Simulation summary

Within HSE06 on r²SCAN geometries, a Zn atom (bonded to 4 O; 3.99 Å from the defect) at interstitial H (charge +1; as a hydroxyl; nearest metals Ga at 2.5 Å, In at 2.6 Å, In at 2.7 Å, In at 2.9 Å and Ga at 2.9 Å) in amorphous InGaZnO4 (remark: such values missed their lab check; a learned potential made the glass; includes a lasting rearrangement of the glass) is found to have a ⁶⁷Zn quadrupolar coupling constant C_Q of 13.8 MHz.